Simulation summary

compound, space group, system, functional, result
ZrHfO4, P2_1/m, -, DFT (PBEsol), unit-cell parameter a 5.783 Å; lattice constant b 3.445 Å; cell parameter along the c axis 7.355 Å
CoFe, -, "(010)-cut slab, ≈10-Å-thick layer, film plane {110} in the underlying cubic frame, outermost Fe exchanged for Mn", DFT (PBEsol), average DOS within approximately ±0.2 eV of the Fermi level 1.024 states/eV per atom; near-E_F spin polarization -40.44 %; maximum site-projected spin moment 3.053 μB